| Crystal | Space group | Functional | ωLO,max [cm-1] |
|---|---|---|---|
| CuGeIrS₄ | #74 | r2SCAN | 401 |
| KAg2FeV2O8 | P-3 | r2SCAN+U and HSE06 | 982 |
| ZnMnO₂ | #33 | r2SCAN+U and HSE06 | 578 |
| tetragonal perovskite PbTiO₃ | - | r2SCAN | 860 |
| FeSnWO6 | C2/c | r2SCAN+U and HSE06 | 833 |
| La₂MnTiS₆ | #14 | r2SCAN and HSE06 | 392 |
| YCuSnS₃ | #11 | r2SCAN | 321 |
| SrCuIrO₆ | #5 | r2SCAN and HSE06 | 818 |
| Ba3Ti2O7 | Fmm2 | r2SCAN | 657 |
| SrSc₂S₄ | #62 | r2SCAN | 397 |
| SrCa₂F₆ | #139 | r2SCAN | 449 |
| BaSn₂O₂(OH)₂ | #11 | r2SCAN and r2SCAN+rVV10 | 3667 |
| Sr₂HfSnO₆ | #14 | r2SCAN | 727 |
| InRuO₄ | #14 | r2SCAN and HSE06 | 779 |
| ThTa2O7 | C2/m | r2SCAN | 828 |
| Mg₂OS | #59 | r2SCAN | 661 |